First-principles data

At the r2SCAN level, LiCo2GaS4 (space group I-42m) shows an energy of formation of -0.86 eV per atom.
According to MS-PBEl, β-Nb₂C has an energy of formation of -0.54 eV per atom. Experiment gives Nb2C (phase not stated) a formation enthalpy of -45.4 kcal/mol, or -0.656 eV/atom (298 K).